r²SCAN+rVV10 gives the ligand transfer O* + SO2Cl2 → O-SO2Cl* + Cl*, which hands Cl to a top Sn atom (originally bonded to 5 O) on uncovered (110) surface of SnO2 in the rutile structure (1.29 nm² surface cell) (remark: sensitive to the slab's thickness) an interatomic Cl-Sn distance in the activated complex (bond made by the reaction) of 2.56 Å, an interatomic S-O distance in the activated complex (bond made by the reaction) of 2.10 Å, a S-Cl separation at the saddle point (bond broken in the reaction) of 2.45 Å and an ω_imag at the TS, lower bound on its absolute value of 125 cm⁻¹. r²SCAN+rVV10 predicts that the ligand transfer F* + SiCl2(CH3)2 → Cl* + SiFCl(CH3)2, which hands Cl to a top Sn atom (originally bonded to 6 F) on SnF4 (001) (1.65 nm² surface cell) has an interatomic Cl-Sn distance in the activated complex (bond made by the reaction) of 2.42 Å, an interatomic Si-F distance in the activated complex (bond made by the reaction) of 2.02 Å, a Si-Cl separation at the saddle point (bond broken in the reaction) of 2.43 Å, a F-Sn separation at the saddle point (bond broken in the reaction) of 2.06 Å and an ω_imag at the TS, lower bound on its absolute value of 128 cm⁻¹.